DFT results

Crystal, Space group, Functional, Remark, Formation energy [eV/atom]
TaNb2Mo3, P4/mmm, SevenNet-0 (machine-learned potential), -, -0.25
Fe2Co3Pd2, C2/m, DFT (r2SCAN), doubtful: it includes the strain energy of another functional's geometry, 0.03
BaSrLa2V2O8, Amm2, WC, doubtful: it includes the strain energy of another functional's geometry, -3.09
In3AlP2Sb2, Amm2, r2SCAN+rVV10, -, -0.26
Cu3AgHg2Si2Se4Te4, C2, DFT-PBEsol, -, -0.13
Ta3NbAs4Se4, C2, AM05, doubtful: it includes the strain energy of another functional's geometry, -0.56
Mn6Co5Ni, Immm, hybrid DFT (HSE06), doubtful: it includes the strain energy of another functional's geometry, -0.01
Mn4FeCo3Al4, I4mm, MACE-MPA-0 (machine-learned potential), -, -0.29
Zr2WVC4, R3m, N12, doubtful: it includes the strain energy of another functional's geometry, -0.46
CaMnAsH, P4/nmm, SevenNet-l3i5 (machine-learned potential), -, -0.46
Nb3Al2C, P4_132, AM05, doubtful: it includes the strain energy of another functional's geometry, -0.51
NbPt2S3Te3, Cm, PET-OMAD-S (machine-learned potential), doubtful: it includes the strain energy of another functional's geometry, -0.40
Pt3TiNi2Al9, R3, DFT (LDA), -, -0.62
In4GaP3As2, Imm2, PET-OMAD-S (machine-learned potential), -, -0.22
Ti4RhAg, P4/mmm, SevenNet-0 (machine-learned potential), -, -0.38
LiH3S2, C2/m, MACE-MPA-0+D3(BJ) (machine-learned potential), doubtful: it relaxed to a cell whose proportions differ from the given one's by over 8%, -0.56
RhPd8, I4/mmm, PET-OMat-S (machine-learned potential), -, 0.02
Sn2TiO4, P4_2/mbc, SevenNet-0 (machine-learned potential), -, -2.09
ScMo2In4, I4/mmm, MACE-MPA-0 (machine-learned potential), -, 0.10
Tl4C2Se5S, P1, mBEEF, doubtful: it includes the strain energy of another functional's geometry, 0.01
ZrTa2Al4, I4/mmm, DFT (r2SCAN), -, -0.42
PdPtAuZn, I4/mmm, vdW-DF2, doubtful: it includes the strain energy of another functional's geometry, -0.27
IrRh2Al3, P4/mmm, PET-MAD-S 1.6 (machine-learned potential), -, -1.12
Mo2Zn, P-3m1, hybrid DFT (HSE06), doubtful: it includes the strain energy of another functional's geometry, 0.08